gas-phase DEA reaction MoClBr + e⁻ → MoBr + Cl⁻ | B2GP-PLYP-D3(BJ)//ωB97X-D3(BJ) (remark: not checked against measurements) | thermodynamic energy threshold E_thr at 0 K: 0.41 eV
the gas-phase dissociative electron attachment e⁻ + Al(SiH3)3 → Al(SiH3)2 + SiH3⁻ | ωB97M-V//ωB97X-D3(BJ) (remark: not checked against measurements) | thermodynamic energy threshold E_thr at 0 K: 1.45 eV
process e⁻ + SnF4(NH3) → SnF4⁻ + NH3 (DEA, gas phase) | ωB97M-V//ωB97X-D3(BJ) (remark: not checked against measurements) | thermodynamic energy threshold E_thr at 0 K: -1.30 eV
TeCl⁺ + SH + 2e⁻ channel in electron ionization of gas-phase TeCl(SH) | ωB97M-V//ωB97X-D3(BJ) (remark: not checked against measurements) | thermodynamic energy threshold E_thr at 0 K: 11.07 eV
gas-phase dissociative ionization e⁻ + pyrrolidine → C4H8N (SMILES [CH]1CCCN1) + H⁺ + 2 e⁻ | PBE0-D3(BJ)//ωB97X-D3(BJ) | thermodynamic energy threshold E_thr at 0 K: 17.26 eV
gas-phase DEA reaction MoSF + e⁻ → MoF + S⁻ | B2GP-PLYP-D3(BJ)//ωB97X-D3(BJ) (remark: not checked against measurements) | thermodynamic energy threshold E_thr at 0 K: 2.66 eV
H⁺ fragment ion production via e⁻ + NH2Br → NHBr + H⁺ + 2e⁻ in the gas phase | r²SCAN-D4//ωB97X-D3(BJ) (remark: not checked against measurements) | thermodynamic energy threshold E_thr at 0 K: 17.33 eV
dissociative electron attachment to gas-phase CoFCl2 yielding CoCl2⁻ + F | ωB97M-V//ωB97X-D3(BJ) (remark: not checked against measurements) | thermodynamic energy threshold E_thr at 0 K: 0.10 eV
gas-phase dissociative ionization e⁻ + Nb(O)Me2 → Nb(O)Me + CH3⁺ + 2 e⁻ | CCSD(T)//ωB97X-D3(BJ) (remark: not checked against measurements; some of this molecule's thresholds have a large triples correction) | thermodynamic energy threshold E_thr at 0 K: 12.81 eV
gas-phase dissociative ionization e⁻ + HfF4(NCMe) → HfF3(NCMe) + F⁺ + 2 e⁻, NCMe: acetonitrile | r²SCAN-D4//ωB97X-D3(BJ) (remark: not checked against measurements) | thermodynamic energy threshold E_thr at 0 K: 23.85 eV
O⁻ + SO(OH)⁺ ion-pair channel of gas-phase SO2(OH) under electron impact | CCSD(T)//ωB97X-D3(BJ) (remark: not checked against measurements) | thermodynamic energy threshold E_thr at 0 K: 11.09 eV
gas-phase dissociative electron attachment e⁻ + Al(hfac) → Al⁻ + hfac, hfac: hexafluoroacetylacetonato | r²SCAN-D4//ωB97X-D3(BJ) (remark: not checked against measurements) | thermodynamic energy threshold E_thr at 0 K: 4.60 eV
gas-phase dissociative electron attachment e⁻ + CH2=CHCN → C2H3 + CN⁻, parent molecule: acrylonitrile | CCSD(T)//ωB97X-D3(BJ) (remark: not checked against measurements) | thermodynamic energy threshold E_thr at 0 K: 1.75 eV
gas-phase dissociative ionization e⁻ + Al(iPr)Cl → Al(iPr) + Cl⁺ + 2 e⁻ | CCSD(T)//ωB97X-D3(BJ) (remark: not checked against measurements) | thermodynamic energy threshold E_thr at 0 K: 16.52 eV
the gas-phase ion-pair formation e⁻ + AlMe3(OMe2) → AlMe2(OMe2)⁺ + CH3⁻ + e⁻ | r²SCAN-D4//ωB97X-D3(BJ) (remark: not checked against measurements) | thermodynamic energy threshold E_thr at 0 K: 8.31 eV
Br⁻ + ZrCl2Br⁺ ion-pair channel of gas-phase ZrCl2Br2 under electron impact | r²SCAN-D4//ωB97X-D3(BJ) (remark: not checked against measurements) | thermodynamic energy threshold E_thr at 0 K: 8.67 eV
the gas-phase ion-pair formation e⁻ + Co(SiH3)(CO) → Co(CO)⁺ + SiH3⁻ + e⁻ | ωB97M-V//ωB97X-D3(BJ) (remark: not checked against measurements) | thermodynamic energy threshold E_thr at 0 K: 7.97 eV
the gas-phase dissociative ionization e⁻ + RuF4 → RuF3 + F⁺ + 2 e⁻ | B2GP-PLYP-D3(BJ)//ωB97X-D3(BJ) (remark: not checked against measurements) | thermodynamic energy threshold E_thr at 0 K: 20.81 eV
gas-phase dissociative electron attachment e⁻ + Ru(allyl)Cl(CO)3 → Ru(allyl)(CO)3⁻ + Cl | PBE0-D3(BJ)//ωB97X-D3(BJ) (remark: not checked against measurements) | thermodynamic energy threshold E_thr at 0 K: 1.39 eV
gas-phase dissociative ionization e⁻ + MoCp2H2 → MoCp2H + H⁺ + 2 e⁻ | r²SCAN-D4//ωB97X-D3(BJ) (remark: not checked against measurements) | thermodynamic energy threshold E_thr at 0 K: 16.38 eV
gas-phase dissociative electron attachment e⁻ + IrMe3 → IrMe2⁻ + CH3 | PBE0-D3(BJ)//ωB97X-D3(BJ) (remark: not checked against measurements; a ground state's spin is unsure) | thermodynamic energy threshold E_thr at 0 K: 1.74 eV
gas-phase dissociative ionization e⁻ + GaMe2(NH2) → GaMe2 + NH2⁺ + 2 e⁻ | ωB97M-V//ωB97X-D3(BJ) (remark: not checked against measurements) | thermodynamic energy threshold E_thr at 0 K: 15.09 eV
the gas-phase dissociative electron attachment e⁻ + Zr(NCO)(OMe)3 → Zr(NCO)(OMe)2 + OCH3⁻ | r²SCAN-D4//ωB97X-D3(BJ) (remark: not checked against measurements) | thermodynamic energy threshold E_thr at 0 K: 3.30 eV
gas-phase dissociative ionization e⁻ + AlMe(NEt2) → AlMe⁺ + NEt2 + 2 e⁻ | B2GP-PLYP-D3(BJ)//ωB97X-D3(BJ) (remark: not checked against measurements) | thermodynamic energy threshold E_thr at 0 K: 10.07 eV
gas-phase dissociative ionization e⁻ + AlMe(nPr) → AlMe + nPr⁺ (rearranged) + 2 e⁻ | r²SCAN-D4//ωB97X-D3(BJ) (remark: not checked against measurements) | thermodynamic energy threshold E_thr at 0 K: 9.00 eV
gas-phase DEA pathway from TaCl2(OH) to the fragment anion OH⁻ and its neutral counterpart TaCl2 | B2GP-PLYP-D3(BJ)//ωB97X-D3(BJ) (remark: not checked against measurements; a ground state's spin is unsure) | thermodynamic energy threshold E_thr at 0 K: 3.74 eV
gas-phase dissociative ionization e⁻ + Nb(NMe2) → Nb + NMe2⁺ + 2 e⁻ | CCSD(T)//ωB97X-D3(BJ) (remark: not checked against measurements; a ground state's spin is unsure; the ion is taken intact, though it has a lower isomer) | thermodynamic energy threshold E_thr at 0 K: 12.51 eV
gas-phase dissociative ionization e⁻ + AuMe(CO) → Au(CO)⁺ + CH3 + 2 e⁻ | CCSD(T)//ωB97X-D3(BJ) (remark: not checked against measurements) | thermodynamic energy threshold E_thr at 0 K: 11.02 eV
e + GeH2F2 → H + GeHF2+ + 2e (dissociative ionization, gas phase) | ωB97M-V//ωB97X-D3(BJ) (remark: not checked against measurements) | thermodynamic energy threshold E_thr at 0 K: 12.45 eV
the gas-phase dissociative ionization e⁻ + TiCl(OMe)2 → Ti(OMe)2 + Cl⁺ + 2 e⁻ | B2GP-PLYP-D3(BJ)//ωB97X-D3(BJ) (remark: not checked against measurements) | thermodynamic energy threshold E_thr at 0 K: 17.79 eV
the gas-phase dissociative electron attachment e⁻ + B(PH3) → B⁻ + PH3 | ωB97M-V//ωB97X-D3(BJ) (remark: not checked against measurements; a ground state's spin is unsure) | thermodynamic energy threshold E_thr at 0 K: 0.06 eV
gas-phase ion-pair formation e⁻ + AsH2(tBu) → AsH2⁻ + tBu⁺ + e⁻ | r²SCAN-D4//ωB97X-D3(BJ) (remark: not checked against measurements) | thermodynamic energy threshold E_thr at 0 K: 7.73 eV